[r2SCAN+rVV10] thulium lead telluride (Tm2PbTe) (I41/amd), (001) facet: surface energy γ = 0.77 J m⁻²
[DFT (LDA)] (21-30) C40 niobium disilicide surface (P6222): surface energy γ = 2.52 J m⁻²
[DFT-r2SCAN] (0001) HgGa4Sb4Te surface (R3m) (remark: may be polar): surface energy γ = 0.39 J m⁻²
[DFT-r2SCAN] V2Ru3Be intermetallic (P4/mmm), (103) facet: surface energy γ = 2.89 J m⁻²
[r2SCAN+U+rVV10] antipovite (Cu5O2(PO4)2), (110) facet: surface energy γ = 0.87 J m⁻²
[r2SCAN+rVV10] (311) face-centered cubic lanthanum surface: surface energy γ = 0.95 J m⁻²
[r2SCAN+rVV10] cadmium gallium tin antimonide (CdGaSnSb3) (Imm2), (015) facet: surface energy γ = 0.55 J m⁻²
[DFT-r2SCAN] (131) chromium monoboride surface (Cmcm): surface energy γ = 3.24 J m⁻²
[r2SCAN+rVV10] (101) CNSOF5 surface (Pnma): surface energy γ = 0.17 J m⁻²
[DFT-r2SCAN] hafnium zinc oxide (Hf4Zn2O) (C2/m), (100) facet: surface energy γ = 1.59 J m⁻²
[DFT-r2SCAN] (001) orthorhombic lanthanum lutetium oxide surface: surface energy γ = 1.30 J m⁻²
[DFT-r2SCAN] YHf3Ir2 intermetallic (Pmc21), (102) facet: surface energy γ = 1.81 J m⁻²
[r2SCAN+U] (111) copper molybdate-III surface: surface energy γ = 0.41 J m⁻²
[r2SCAN+rVV10] (10-11) NiAs-type aluminum arsenide surface (P63/mmc): surface energy γ = 0.68 J m⁻²
[DFT-PBEsol] (111) dihafnium nitride surface (P42/mnm): surface energy γ = 2.31 J m⁻²
[DFT-PBEsol] (001) magnesium germanium arsenide surface (I-42d): surface energy γ = 0.73 J m⁻²